DFT results

According to DFT-r2SCAN, a substitutional Al impurity at the Zr site neighboring a substitutional Ge impurity at the Zr site in monoclinic ZrO2 (P21/c, no. 14) (defect charge of -1) (remark: such values missed their lab check, which had only other elements) has an initial-state ΔBE(Zr 3d) vs. defect-free crystal (single atom at r = 3.0 Å from defect center) of -0.38 eV, an initial-state ΔBE(Zr 3d) vs. defect-free crystal (single atom at r = 3.9 Å from defect center) of -0.41 eV and an initial-state ΔBE(Zr 3d) vs. defect-free crystal (single atom at r = 4.1 Å from defect center) of -0.25 eV.